First-principles data

r2SCAN+U predicts that MnSrAsF (No. 129) has an average volume per atom of 20 Å3/atom.
r2SCAN gives Ta4Pt5Ge5 (Cc) a magnetic moment per atom of 0.0 μ_B/atom.